- monoclinic Sr₂PdGe₂ (C2/m, #12): vdW-DF3-opt2 N(E) within ~0.4 eV of EF 0.535 states/eV per atom
- hexagonal RhCo₃ (P6₃/mmc, #194): r2SCAN meta-GGA N(E) within ~0.4 eV of EF 0.795 states/eV per atom, spin polarisation of the electronic states near the Fermi level -62.68 %, maximum site-projected spin moment 1.922 μB